Simulation summary

Y2CrN [R-3m], +3% equibiaxial strain in (0001)
functional: DFT (PBEsol)
mean atomic volume: 19 Å³ per atom

LaGd3Y4Bi4 [C2/m]
functional: DFT (PBEsol)
D(E) averaged from about 0.4 eV below to about 0.4 eV above EF: 1.102 states/eV per atom
spin polarisation near the Fermi level: -18.52 %
G_VRH: 33.74 GPa
isotropic Young's modulus in the Voigt–Reuss–Hill (VRH) scheme: 85.18 GPa
maximum phonon frequency at Γ (simulation cell): 143.0 cm^-1
largest on-site spin moment: 7.360 Bohr magnetons

CrFeCoSn [F-43m]
functional: DFT (PBEsol)
net spin moment: 0.8 Bohr magnetons per atom

Au2GaSb [R-3m]
functional: DFT (PBEsol)
mean atomic volume: 20 Å³ per atom

reidite-type HfSiO4, -2.4% equibiaxial strain in (110)
functional: DFT (PBEsol)
energy difference ΔE with respect to the unstrained lattice: 15.37 meV/atom
average in-plane normal stress (+ tensile, − compressive): -10.69 GPa

BaAgGaSn2 [I4mm]
functional: WC
mean atomic volume: 26 Å³ per atom

LaFBr2 [P6_3/mmc], uniaxially strained by +1.5% along [11-20]
functional: HSE06+D3
remark: doubtful: the cell may not be fully relaxed
unit-cell parameter c: 14.32 Å
density ρ: 4.770 g/cm^3
⟨ε⊥⟩: -0.343 %

SrInCuS3 [Cmcm], on the lattice of SrYCuS3
functional: DFT-LDA
computed minimum direct energy gap: 0.497 eV

Fr2Na3Br2Cl3 [Cm]
functional: PET-MAD-S 1.6 (machine-learned potential)
mean atomic volume: 33 Å³ per atom

ScCoFeGe2 [I-4m2], -0.75% equibiaxial strain in (001)
functional: DFT (r2SCAN)
D(E) averaged from about 0.2 eV below to about 0.2 eV above EF: 0.537 states/eV per atom
energy difference ΔE with respect to the unstrained lattice: 1.406 meV/atom
average in-plane normal stress (+ tensile, − compressive): -1.949 GPa

WIr2Cu [I4/mmm]
functional: hybrid DFT (HSE06)
remark: doubtful: it includes the strain energy of another functional's geometry
ΔEf: -0.2 eV/atom

Sr2OsGa [R3m]
functional: GAM
computed bandgap energy: 0.0 eV